r2SCAN+rVV10 predicts that a neutral O vacancy (site 2 of 5) in NaBaScSi2O7 [P21/m] (24-atom cell, from the pure elements) has an E_f of 6.3 eV.
vdW-DF3-opt1 gives the V_{Sn}^{0} defect in tin germanide SnGe5 [#25] (Sn-rich environment, 24 atoms per supercell) (remark: doubtful: it includes the strain energy of another functional's geometry) an E_f of 2.1 eV.
MACE-MPA-0 (machine-learned potential) predicts that a neutral Cu vacancy in Sc2PdCu [Fm-3m] (32-atom cell, from the pure elements) has an E_f of 1.0 eV.
MACE-MPA-0 (machine-learned potential) gives the Ta_{i}^{0} defect in ordered SrTa0.5Nb0.5O3 [#123] (pure-element reservoirs, 30-atom supercell) an E_f of 6.0 eV.
PET-OMAD-S (machine-learned potential) predicts that the V_{Cu}^{0} defect (site 1 of 2) in Ti2RhPtCu2Al2 [#115] (pure-element reservoirs, 32-atom supercell) has an E_f of 0.4 eV.
HSE06 hybrid DFT predicts that the V_{Ta}^{0} defect in lithium barium tantalum oxide LiBa4Ta3O12 [#229] (pure-element reservoirs, 40-atom supercell) (remark: doubtful: it includes the strain energy of another functional's geometry) has an E_f of 18.3 eV.
optB88-vdW predicts that the V_{Se}^{0} defect (site 2 of 5) in ordered Hf0.6Ti0.4Se2 [#164] (pure-element reservoirs, 45-atom supercell) (remark: doubtful: it includes the strain energy of another functional's geometry) has an E_f of 2.1 eV.
SCAN+rVV10 gives the V_{As}^{0} defect (site 8 of 8) in ordered Ga0.875Al0.125As [#8] (pure-element reservoirs, 48-atom supercell) (remark: doubtful: it includes the strain energy of another functional's geometry) an E_f of 3.6 eV.
r2SCAN meta-GGA predicts that a neutral N vacancy (site 2 of 8) in Zn3In2Ge3N8 [Pm] (32-atom cell, from the pure elements) has an E_f of 3.0 eV.
r2SCAN meta-GGA predicts that the As_{P}^{0} defect in CaNi4AsP2 [#123] (pure-element reservoirs, 32-atom supercell) has an E_f of 0.6 eV.
r2SCAN meta-GGA predicts that the V_{Pd}^{0} defect (next to 12 Pd) in intermetallic MnPd7 [#225] (Pd-rich environment, 32 atoms per supercell) (remark: not the ground state) has an E_f of 1.6 eV.
PET-OMat-S (machine-learned potential) predicts that the Sb_{Rh}^{0} defect in vanadium rhodium antimonide VRhSb [#216] (pure-element reservoirs, 24-atom supercell) has an E_f of 5.2 eV.
AM05 gives the V_{Pd}^{0} defect (10-fold site) in intermetallic ScPdSn [#190] (pure-element reservoirs, 36-atom supercell) (remark: doubtful: it includes the strain energy of another functional's geometry) an E_f of 2.4 eV.
PET-MAD-S 1.6 (machine-learned potential) predicts that the C_{i}^{0} defect in intermetallic Au10Zn2Bi [#2] (pure-element reservoirs, 26-atom supercell) has an E_f of 3.3 eV.
DFT (PBEsol) predicts that the P_{Pd}^{0} defect in SrPd2GeP [#107] (pure-element reservoirs, 25-atom supercell) has an E_f of 1.6 eV.
HSE06 hybrid DFT gives the V_{Ba}^{0} defect in barium strontium silver antimonide BaSrAgSb [#216] (pure-element reservoirs, 32-atom supercell) (remark: doubtful: it includes the strain energy of another functional's geometry) an E_f of 2.6 eV.